Crystal  Space group  Case  Method  Remark  Result  experiment
zinc-blende GaSb  -  -  DFT-PBE  -  bulk modulus 46 GPa  bulk modulus 57.92 GPa
AlB3N4  P-6m2  -  DFT-PBEsol  doubtful: it includes the strain energy of another functional's geometry  energy of formation -0.64 eV per atom  -
ordered AlTe$_{0.5}$Se$_{0.5}$  P$\bar{6}$m2, No. 187  +4.5% shear, axes [11$\bar{2}$0] and [0001]  DFT (LDA)  doubtful: it includes the strain energy of another functional's geometry  energy relative to the unstrained cell 1.096 meV/atom  -
InCu3O2  Pmma  -  DFT (r2SCAN)  -  lattice constant b 5.776 Å; lattice constant c 4.550 Å; density 6.022 g/cm³; mean distance to the nearest neighbour 1.937 Å  -